DFT results

DFT (LDA) gives rhombohedral Cu3 Ni1 (11-20) (R-3m) (film 4.9 angstroms in thickness) a DOS near E_F (about ±0.2 eV) of 0.734 states/eV per atom. AM05 predicts that a (110) surface slab of Co1 Mn1 Ni1 Pt1 (thickness ≈ 8 Å, indices referred to the ordered cell, W substituted for the outermost Mn) has a DOS near E_F (about ±0.2 eV) of 1.231 states/eV per atom, a spin polarisation of the electronic states near the Fermi level of -30.70 % and a highest spin moment of any atom of 2.539 μ_B.